First-principles data

Task: estimate the GGA-PBEsol result for Rb$_{3}$AuC$_{4}$N$_{4}$ (R3c) (remark: doubtful: two programs disagree under PBEsol).
Answer: electron band mass 3.10 m₀

Task: estimate the r²SCAN result for Sc$_{4}$SnO$_{8}$ (C2/m) (remark: doubtful).
Answer: electron band mass 1.40 m₀

Q: What does HISS give for CdVO$_{3}$ (Cmcm)?
A: The electron band mass is 0.85 m₀.

Q: What does rVV10 give for LaBiO$_{2}$I$_{2}$ (P4mm)?
A: The electron band mass is 0.22 m₀.

Q: What does AM05 give for CsBeSb (P-6m2) (remark: doubtful)?
A: The electron band mass is 0.37 m₀.

Task: estimate the LDA result for CsPN2 (Fd-3m).
Answer: electron band mass 0.43 m₀

Q: What does r²SCAN give for In3Al3As4Sb2 (Cm)?
A: The electron band mass is 0.07 m₀.

Q: What does HSE give for Ca$_{2}$Mg$_{2}$AsS$_{2}$Cl (Imm2)?
A: The electron band mass is 0.25 m₀.

Task: estimate the r²SCAN result for Li$_{4}$AgCl$_{5}$ (R3m).
Answer: electron band mass 0.81 m₀

Task: estimate the GGA-PBEsol result for Cs2PbZn2S4 (C2/m).
Answer: electron band mass 0.47 m₀

Q: What does HSE give for In$_{6}$P$_{2}$As$_{3}$Sb (P-4m2)?
A: The electron band mass is 0.03 m₀.

Q: What does GGA-PBEsol give for Ca4PoTe3 (Pm-3m)?
A: The electron band mass is 0.33 m₀.

Q: What does r²SCAN give for Al$_{3}$PAs$_{2}$ (P3m1)?
A: The electron band mass is 0.32 m₀.

Q: What does HLE17 give for Sc$_{2}$In$_{2}$YN$_{5}$ (R-3m)?
A: The electron band mass is 0.46 m₀.

Q: What does GGA-PBEsol give for Ga$_{4}$AlBP$_{6}$ (P3m1)?
A: The electron band mass is 0.24 m₀.

Q: What does r2SCAN+rVV10 give for In2S2BrI (Pmm2) (remark: doubtful)?
A: The electron band mass is 0.79 m₀.

Task: estimate the r²SCAN result for CaSnN₂ (#122).
Answer: electron band mass 0.26 m₀

Task: estimate the r2SCAN+rVV10 result for Hf$_{2}$SnPtS$_{8}$ (P3m1).
Answer: electron band mass 0.56 m₀

Task: estimate the GGA-PBEsol result for P2Se5 (Fdd2).
Answer: electron band mass 0.58 m₀

Task: estimate the HSEsol result for Ba$_{4}$BiTe$_{2}$Br (I4/mmm) (remark: doubtful).
Answer: electron band mass 0.35 m₀

Task: estimate the mBJ result for cubic potassium trifluorozincate.
Answer: electron band mass 0.57 m₀

Task: estimate the PBEsol+D3(BJ) result for Li4MgZn3As4 (P-43m).
Answer: electron band mass 0.07 m₀

Q: What does GGA-PBEsol give for NaSbSe$_{3}$ (C2/m)?
A: The electron band mass is 0.10 m₀.

Q: What does TASK give for CsLiTe (P-6m2)?
A: The electron band mass is 0.39 m₀.

Q: What does r²SCAN give for Rb$_{2}$Na$_{4}$Ag$_{2}$S$_{3}$O (Pm)?
A: The electron band mass is 0.58 m₀.

Q: What does HSE give for Ba$_{3}$CaFe$_{2}$O$_{9}$ (P-3m1) (remark: not the ground state)?
A: The electron band mass is 0.47 m₀.

Task: estimate the PBEsol+D3 result for NaSr$_{2}$LaS$_{4}$ (P2/m).
Answer: electron band mass 0.44 m₀

Task: estimate the r²SCAN result for LiLaTe2 (R-3m).
Answer: electron band mass 0.44 m₀

Q: What does optPBE-vdW give for strontium hafnium selenide (SrHfSe$_{3}$) (P-1) (remark: doubtful)?
A: The electron band mass is 0.35 m₀.

Task: estimate the GGA-PBEsol result for LaBiAl$_{2}$O$_{6}$ (Imm2) (remark: doubtful: this method may have relaxed the cell to another structure than the given one).
Answer: electron band mass 0.35 m₀

Task: estimate the r2SCAN+D3(BJ) result for RbTlCuAuI4 (C2) (remark: doubtful).
Answer: electron band mass 1.44 m₀

Q: What does GFN1-xTB (tight binding) give for PbSi4C5 (I-4)?
A: The electron band mass is 0.41 m₀.